Simulation summary

HfZr2TiN4 (No. 12); HSE; DOS within ~0.4 eV of EF 0.315 states/eV per atom